{"formula": "gaseous BFBr", "case": "name: bromofluoroboron", "xc": "binary-encounter-Bethe (BEB) theory on G0W0 levels//ωB97X-D3(BJ)", "remark": "not checked against measurements", "electron energy at which the ionization cross section peaks [eV]": 74}
{"formula": "gaseous SeHF", "case": "name: fluorohydridoselenium", "xc": "binary-encounter-Bethe (BEB) theory on G0W0 levels//ωB97X-D3(BJ)", "remark": "not checked against measurements", "electron energy at which the ionization cross section peaks [eV]": 78}